DFT results

| crystal | space group | system | method | remark | result |
|---|---|---|---|---|---|
| tetragonal LaSc2Al2(100) surface | P4/mbm | 12.8 Å thick film | DFT (r2SCAN) | - | work function 3.97 eV |
| triclinic Ba2LaRuO6 | P-1 | iridium substitutional on ruthenium, 1 out of 4 | hybrid DFT (HSE06) | not the ground state; doubtful | computed widest band gap in the vicinity of the Fermi level 1.235 eV |